DFT results

compound	symmetry	functional	remark	highest zone-center phonon [cm-1]
WVO4	Cmmm	DFT (PBE)	without LO-TO splitting	675